First-principles data

formula; system; theory; remark; result
antipolar orthorhombic (Pbca) Hf0.5Zr0.5O2 with Ga on 6.25% of the cation sites and compensating vacancies on 1.56% of the O sites; clamped to the polar phase's (111) plane at +2% biaxial strain, in its own lowest orientation, one quasi-random Hf15Zr15Ga2O63 cell; r²SCAN+rVV10; -; "V/N_cation 33.85 Å³; σ_∥ (mean in-plane stress, tensile positive) 6.9 GPa"
wurtzite AlN with Y on 25% of the cation sites; stress-free, one quasi-random Al36Y12N48 cell; r²SCAN+rVV10; -; "V/N_cation 23.90 Å³; lattice parameter ratio c/a 1.559; internal parameter u averaged over the cell 0.3901"
wurtzite ZnO alloyed with Sr at 8.33% of the cation sites; zero stress, one Zn44Sr4O48 special quasirandom structure (SQS); r²SCAN+rVV10; -; "V/N_cation 24.51 Å³; lattice parameter ratio c/a 1.595; internal parameter u averaged over the cell 0.3827"
polar orthorhombic (Pca21) HfO2 with Sc on 3.12% of the cation sites and Nb on 3.12% of the cation sites; stress-free, one quasi-random Hf30ScNbO64 cell, uniform polarization reversal with oxygen crossing the cation planes, through Pbcm; r²SCAN+rVV10; -; "volume per cation site at the transition state 32.20 Å³; theoretical bandgap energy (at the transition state) 3.78 eV"
12.5 cat.% Al + 6.25 cat.% Ge co-doped tetragonal HfO2 (P42/nmc) with compensating O vacancies on 3.12% of O sites; zero stress, one Hf26Al4Ge2O62 special quasirandom structure (SQS); r²SCAN+rVV10; the tetragonal cell is distorted, and is tetragonal only on average; V/N_cation 32.27 Å³
polar o-Hf0.5Zr0.5O2 with 6.25% of the cations replaced by Sn; (001) thin film under -2% biaxial strain, one quasirandom Hf15Zr15Sn2O64 supercell; r²SCAN+rVV10; -; "V/N_cation 32.60 Å³; mean anion polar displacement (fluorite reference) 0.299 Å; σ_∥ (mean in-plane stress, tensile positive) -10.0 GPa"
ZrO2 + 6.25 at.% Ce (cation basis), orthorhombic Pbca, antipolar; zero stress, one Zr30Ce2O64 special quasirandom structure (SQS); r²SCAN+rVV10; -; V/N_cation 34.12 Å³
polar o-Hf0.5Zr0.5O2 with 6.25% of the cations replaced by Gd and 1.56% of the O sites left vacant as compensation; film orientation (111), +2% biaxial strain, single quasi-random Hf15Zr15Gd2O63 supercell, lowest unconstrained path located for switching 32 formula units; r²SCAN+rVV10; 4f levels left out; "volume per cation site at the transition state 34.44 Å³; theoretical bandgap energy (at the transition state) 4.13 eV"
polar o-Hf0.5Zr0.5O2 with 9.38% of the cations replaced by Ge; stress-free boundary conditions, one quasirandom Zr15Hf14Ge3O64 simulation cell, whole-cell polarization switching that swaps polar and spacer layers; r²SCAN+rVV10; "the band's highest image may be no saddle; another path to the same state is lower"; "volume per cation site at the transition state 35.18 Å³; theoretical bandgap energy (at the transition state) 4.65 eV"
cation-codoped polar orthorhombic ZrO2 containing Y (3.12% of cation sites) and Ta (3.12% of cation sites); no applied stress, one quasirandom Zr30YTaO64 supercell, single-domain homogeneous reversal by way of the T phase (P4_2/nmc); r²SCAN+rVV10; -; "volume per cation site at the transition state 34.06 Å³; theoretical bandgap energy (at the transition state) 4.36 eV"
Zn-doped wurtzite GaN with 6.25% cation substitution and compensating N vacancies on 2.08% of N sites; zero stress, one Ga45Zn3N47 special quasirandom structure (SQS); r²SCAN+rVV10; -; "V/N_cation 22.85 Å³; lattice parameter ratio c/a 1.627; internal parameter u averaged over the cell 0.3761"
6.25 cat.% La + 6.25 cat.% Al co-doped tetragonal HfO2 (P42/nmc) with compensating O vacancies on 3.12% of O sites; zero stress, one Hf28La2Al2O62 special quasirandom structure (SQS); r²SCAN+rVV10; the tetragonal cell is distorted, and is tetragonal only on average; V/N_cation 33.24 Å³
polar orthorhombic (Pca21) HfO2 with Se on 6.25% of the anion sites; zero stress, Hf32O60Se4 supercell, homogeneous switching via Pbcm with O atoms crossing the cation planes; r²SCAN+rVV10; -; "volume per cation site at the transition state 34.33 Å³; theoretical bandgap energy (at the transition state) 2.48 eV"
wurtzite GaN alloyed with La at 16.7% of the cation sites; film orientation (0001), +2% biaxial strain, single quasi-random Ga40La8N48 supercell, lowest unconstrained path located for switching 48 formula units; r²SCAN+rVV10; -; "volume per cation site at the transition state 26.55 Å³; c/a ratio at the saddle point 1.589; theoretical bandgap energy (at the transition state) 1.47 eV"
wurtzite AlN alloyed with Lu at 4.17% of the cation sites; zero stress, one Al46Lu2N48 special quasirandom structure (SQS); r²SCAN+rVV10; -; "V/N_cation 21.18 Å³; lattice parameter ratio c/a 1.597; internal parameter u averaged over the cell 0.3825"
polar o-HfO2 with 12.5% of the cations replaced by La and 3.12% of the O sites left vacant as compensation; (111) thin film under 0% biaxial strain, one quasirandom Hf28La4O62 supercell; r²SCAN+rVV10; -; "V/N_cation 34.52 Å³; mean anion polar displacement (fluorite reference) 0.217 Å; σ_∥ (mean in-plane stress, tensile positive) 0.0 GPa"
polar o-ZrO2 with 6.25% of the cations replaced by Ce; film orientation (111), biaxial strain -1%, one Zr30Ce2O64 SQS, switching path: uniform, via tetragonal; r²SCAN+rVV10; -; "volume per cation site at the transition state 34.13 Å³; theoretical bandgap energy (at the transition state) 2.61 eV"
orthorhombic Pca2₁ HfO2 with Zr on 25% of cation sites, the dopants ordered in consecutive neighbouring cation planes perpendicular to the polar phase's a axis; free of stress, Hf24Zr8O64 per cell, coherent 180° polarization switching through the tetragonal (t) phase; r²SCAN+rVV10; -; "volume per cation site at the transition state 33.34 Å³; theoretical bandgap energy (at the transition state) 4.95 eV"
h-BN-like AlN with 41.7% Er substitution on the cation sublattice, layers constrained to be planar; zero stress, one Al28Er20N48 special quasirandom structure (SQS); r²SCAN+rVV10; -; "V/N_cation 25.29 Å³; lattice parameter ratio c/a 1.280"
layered hexagonal (held flat) AlN with Zr on 18.8% of the cation sites and compensating vacancies on 6.25% of the cation sites; stress-free, one quasi-random Al36Zr9N48 cell; r²SCAN+rVV10; -; "V/N_cation 21.31 Å³; lattice parameter ratio c/a 1.271"
polar o-Hf0.5Zr0.5O2 with 6.25% of the cations replaced by Ti; lattice-matched to the polar phase's (001) plane under +2% biaxial strain, own minimum-energy orientation, cation disorder from a single Hf15Zr15Ti2O64 SQS; r²SCAN+rVV10; -; "V/N_cation 34.03 Å³; σ_∥ (mean in-plane stress, tensile positive) 5.3 GPa"
wurtzite GaN alloyed with Y at 16.7% of the cation sites; (0001) thin film under 0% biaxial strain, one quasirandom Ga40Y8N48 supercell; r²SCAN+rVV10; -; "V/N_cation 24.51 Å³; lattice parameter ratio c/a 1.597; internal parameter u averaged over the cell 0.3821; σ_∥ (mean in-plane stress, tensile positive) 0.0 GPa"
ZrO2 in the tetragonal P42/nmc structure with Gd replacing 6.25% of the cations, charge-balanced by vacancies on 1.56% of the O sites; lattice-matched to the polar phase's (111) plane under +3% biaxial strain, own minimum-energy orientation, cation disorder from a single Zr30Gd2O63 SQS; r²SCAN+rVV10; the tetragonal cell is distorted, and is tetragonal only on average; "V/N_cation 34.99 Å³; σ_∥ (mean in-plane stress, tensile positive) 4.8 GPa"
polar orthorhombic (Pca21) ZrO2 with La on 12.5% of the cation sites and F on 6.25% of the anion sites; stress-free, one quasi-random Zr28La4O60F4 cell, lowest unconstrained path found for polarization reversal in 32 formula units; r²SCAN+rVV10; -; "volume per cation site at the transition state 35.79 Å³; theoretical bandgap energy (at the transition state) 4.43 eV"
polar o-ZrO2 with 3.12% of the cations replaced by Si; fully relaxed, one Zr31SiO64 SQS, lowest unconstrained polarization switching pathway found for 32 f.u.; r²SCAN+rVV10; -; "volume per cation site at the transition state 33.91 Å³; theoretical bandgap energy (at the transition state) 4.39 eV"
wurtzite ZnO alloyed with Mg at 33.3% of the cation sites; (0001) thin film under +2% biaxial strain, one quasirandom Zn32Mg16O48 supercell; r²SCAN+rVV10; -; "V/N_cation 23.77 Å³; lattice parameter ratio c/a 1.523; internal parameter u averaged over the cell 0.3954; σ_∥ (mean in-plane stress, tensile positive) 3.8 GPa"
polar o-ZrO2 with 3.12% of the cations replaced by Ca and 1.56% of the O sites left vacant as compensation; film orientation (001), -2% biaxial strain, single quasi-random Zr31CaO63 supercell, lowest unconstrained path located for switching 32 formula units; r²SCAN+rVV10; -; "volume per cation site at the transition state 33.11 Å³; theoretical bandgap energy (at the transition state) 4.36 eV"
wurtzite AlN alloyed with Sc at 16.7% of the cation sites; (0001) film, -2% biaxial strain, Al40Sc8N48 SQS cell, homogeneous polarization switching via the h-BN-like structure; r²SCAN+rVV10; -; "volume per cation site at the transition state 19.15 Å³; c/a ratio at the saddle point 1.461; theoretical bandgap energy (at the transition state) 2.48 eV"
antipolar Pbca-ZrO2 with 3.12% of the host cations replaced by lutetium and 3.12% by niobium; zero stress, one Zr30LuNbO64 special quasirandom structure (SQS); r²SCAN+rVV10; -; V/N_cation 33.63 Å³
polar orthorhombic (Pca21) HfO2 with Ba on 3.12% of the cation sites and compensating vacancies on 1.56% of the O sites; stress-free, one quasi-random Hf31BaO63 cell, uniform polarization reversal with the polar and spacer layers swapping roles; r²SCAN+rVV10; another path to the same state is lower; "volume per cation site at the transition state 35.44 Å³; theoretical bandgap energy (at the transition state) 4.63 eV"
antipolar orthorhombic (Pbca) Hf0.5Zr0.5O2 with Y on 6.25% of the cation sites and F on 3.12% of the anion sites; stress-free, one quasi-random Hf15Zr15Y2O62F2 cell; r²SCAN+rVV10; -; V/N_cation 33.65 Å³
rock salt Al0.75Sc0.25N with P on 8.33% of the anion sites; zero stress, one Al36Sc12P4N44 special quasirandom structure (SQS); r²SCAN+rVV10; -; V/N_cation 19.82 Å³